Compound  Symmetry  System  Theory  Remark  Result
rhombohedral lanthanum aluminum oxide  R3̄c, no. 167  C incorporated on the La sublattice, with the pure elements as reservoirs  HSE06  a hybrid suits this metal reservoir poorly; not checked against measurements  formation energy (E_F = E_g/2) 10.35 eV; energetically most favorable charge state, Fermi level halfway between VBM and CBM 1 e; formation energy at the VBM for charge state +1 7.61 eV; formation energy at the VBM for charge state -1 14.16 eV; formation energy at the VBM for charge state -2 18.64 eV; formation energy at the VBM for charge state -3 23.99 eV
Bi₃SbTe₆  R3̄m, no. 166  I incorporated on the Te sublattice, an ordered alloy, on the 3a site with 6 Bi neighbours at a mean 3.26 Å, with the pure elements as reservoirs  rev-vdW-DF2 with HSE06 band edges  not checked against measurements  formation energy (E_F = E_g/2) -0.10 eV; energetically most favorable charge state, Fermi level halfway between VBM and CBM 1 e
InAlP₂  P4̄m2, no. 115  K incorporated on the In sublattice, with the pure elements as reservoirs  r2SCAN with HSE06 band edges  not checked against measurements  formation energy (E_F = E_g/2) 3.12 eV; energetically most favorable charge state, Fermi level halfway between VBM and CBM -1 e
Ge₄SeS₃  P1̄, no. 2  Sn incorporated on the Ge sublattice, an ordered alloy, on the 2i site with 3 S neighbours at a mean 2.44 Å, with the pure elements as reservoirs  HSE06  not checked against measurements  formation energy (E_F = E_g/2) -0.37 eV; energetically most favorable charge state, Fermi level halfway between VBM and CBM 0.00 e; formation energy at the VBM for charge state 0 -0.37 eV
B-Nb2O5  C2/c  interstitial Co, with the pure elements as reservoirs  rev-vdW-DF2 with HSE06 band edges  a lower state may be missing; not checked against measurements  formation energy (E_F = E_g/2) -1.36 eV; energetically most favorable charge state, Fermi level halfway between VBM and CBM 3 e
normal spinel magnesium aluminum oxide  -  Ta incorporated on the Al sublattice, with the pure elements as reservoirs  rev-vdW-DF2 with HSE06 band edges  not checked against measurements  formation energy (E_F = E_g/2) 2.62 eV; energetically most favorable charge state, Fermi level halfway between VBM and CBM 2 e
CdI2-type hafnium disulphide  -  I incorporated on the S sublattice, with the pure elements as reservoirs  r2SCAN+rVV10 with HSE06 band edges  not converged with the cell's size; not checked against measurements  formation energy (E_F = E_g/2) 0.67 eV; energetically most favorable charge state, Fermi level halfway between VBM and CBM 1 e
hexagonal La2O3  P-3m1  Li on La's site, with the pure elements as reservoirs  rev-vdW-DF2 with HSE06 band edges  not checked against measurements  formation energy (E_F = E_g/2) 4.57 eV; energetically most favorable charge state, Fermi level halfway between VBM and CBM -2 e
Dy2O3  Ia-3  interstitial Pd, with the pure elements as reservoirs  rev-vdW-DF2 with HSE06 band edges  a lower state may be missing; the guest's 4f shell is frozen; not checked against measurements  formation energy (E_F = E_g/2) 3.40 eV; energetically most favorable charge state, Fermi level halfway between VBM and CBM 0.00 e
lead zirconate titanate 50/50  R3m, no. 160  Re incorporated on the Ti sublattice, with the pure elements as reservoirs  rev-vdW-DF2 with HSE06 band edges  not checked against measurements  formation energy (E_F = E_g/2) 5.07 eV; energetically most favorable charge state, Fermi level halfway between VBM and CBM 2 e
Mg₃CdTe₄  P4̄3m, no. 215  Gd incorporated on the Mg sublattice, an ordered alloy, with the pure elements as reservoirs  r2SCAN+rVV10 with HSE06 band edges  the guest's 4f shell is frozen; not checked against measurements  formation energy (E_F = E_g/2) -0.64 eV; energetically most favorable charge state, Fermi level halfway between VBM and CBM 1 e
hafnium zirconate  Cmmm, no. 65  Pt incorporated on the Zr sublattice, with the pure elements as reservoirs  HSE06  a hybrid suits this metal reservoir poorly; not checked against measurements  formation energy (E_F = E_g/2) 9.61 eV; energetically most favorable charge state, Fermi level halfway between VBM and CBM 0.00 e; formation energy at the VBM for charge state +2 8.51 eV; formation energy at the VBM for charge state +1 8.78 eV; formation energy at the VBM for charge state 0 9.61 eV; formation energy at the VBM for charge state -1 12.96 eV
Ge₄Se₃S  P1̄, no. 2  Au incorporated on the Ge sublattice, an ordered alloy, on the 2i site with 1 S + 2 Se neighbours at a mean 2.53 Å, with the pure elements as reservoirs  r2SCAN+rVV10 with HSE06 band edges  not checked against measurements  formation energy (E_F = E_g/2) 0.79 eV; energetically most favorable charge state, Fermi level halfway between VBM and CBM -1 e
aluminium antimonide  -  Nb incorporated on the Al sublattice, with the pure elements as reservoirs  r2SCAN+rVV10 with HSE06 band edges  not checked against measurements  formation energy (E_F = E_g/2) 2.21 eV; energetically most favorable charge state, Fermi level halfway between VBM and CBM 0.00 e
Ga₃AlP₄  P4̄3m, no. 215  B interstitial, an ordered alloy, with the pure elements as reservoirs  rev-vdW-DF2 with HSE06 band edges  a lower state may be missing; not checked against measurements  formation energy (E_F = E_g/2) 3.90 eV; energetically most favorable charge state, Fermi level halfway between VBM and CBM 1 e
ferroelectric LiNbO3  R3c  Mn on Nb's site, with the pure elements as reservoirs  r2SCAN with HSE06 band edges  not checked against measurements  formation energy (E_F = E_g/2) 4.76 eV; energetically most favorable charge state, Fermi level halfway between VBM and CBM -1 e
gallium(III) phosphide  -  Pd interstitial, with the pure elements as reservoirs  HSE06  a lower state may be missing; a hybrid suits this metal reservoir poorly; not checked against measurements  formation energy (E_F = E_g/2) 1.04 eV; energetically most favorable charge state, Fermi level halfway between VBM and CBM 0.00 e; formation energy at the VBM for charge state +1 0.94 eV; formation energy at the VBM for charge state 0 1.04 eV
MgZn₇Se₈  F4̄3m, no. 216  Pt incorporated on the Mg sublattice, an ordered alloy, with the pure elements as reservoirs  rev-vdW-DF2 with HSE06 band edges  not checked against measurements  formation energy (E_F = E_g/2) 4.03 eV; energetically most favorable charge state, Fermi level halfway between VBM and CBM 0.00 e
antimonselite (antimony(III) selenide)  -  Pb incorporated on the Sb sublattice, on the 4c site with 6 Se neighbours at a mean 2.95 Å, with the pure elements as reservoirs  r2SCAN+rVV10 with HSE06 band edges  not checked against measurements  formation energy (E_F = E_g/2) -0.60 eV; energetically most favorable charge state, Fermi level halfway between VBM and CBM -1 e
2H-molybdenum(IV) telluride  P6₃/mmc, no. 194  N interstitial, with the pure elements as reservoirs  r2SCAN+rVV10 with HSE06 band edges  a lower state may be missing; not checked against measurements  formation energy (E_F = E_g/2) 1.96 eV; energetically most favorable charge state, Fermi level halfway between VBM and CBM 0.00 e
Al8SbAs7  F-43m  interstitial Cu, an ordered alloy, with the pure elements as reservoirs  rev-vdW-DF2 with HSE06 band edges  a lower state may be missing; not checked against measurements  formation energy (E_F = E_g/2) 1.21 eV; energetically most favorable charge state, Fermi level halfway between VBM and CBM 1 e
zinc telluride  -  Sc incorporated on the Zn sublattice, with the pure elements as reservoirs  rev-vdW-DF2 with HSE06 band edges  not checked against measurements  formation energy (E_F = E_g/2) -0.50 eV; energetically most favorable charge state, Fermi level halfway between VBM and CBM 1 e
MgZnSe2  P-4m2  interstitial K, an ordered alloy, with the pure elements as reservoirs  r2SCAN+rVV10 with HSE06 band edges  a lower state may be missing; not checked against measurements  formation energy (E_F = E_g/2) 0.74 eV; energetically most favorable charge state, Fermi level halfway between VBM and CBM 1 e
rhombohedral bismuth(III) telluride  -  Ge incorporated on the Te sublattice, on the 6c site with 3 Bi + 2 Te neighbours at a mean 3.36 Å, with the pure elements as reservoirs  r2SCAN+rVV10 with HSE06 band edges  not checked against measurements  formation energy (E_F = E_g/2) 1.88 eV; energetically most favorable charge state, Fermi level halfway between VBM and CBM -2 e